{"compound": "transition state for gas-phase ligand exchange between IrF6 and TiCl4 to give IrClF5 and TiCl3F", "system": "quartet path", "method": "ωB97X-D3(BJ)", "Ir-F distance (breaking bond) [Å]": 2.92, "MBO(Ir–F) for the breaking bond": 0.06, "Ti-Cl distance (breaking bond) [Å]": 2.46, "MBO(Ti–Cl) for the breaking bond": 0.58, "r_Ir–Cl (forming bond) [Å]": 3.40, "BO_Mayer(Ir–Cl) of the forming bond": 0.09}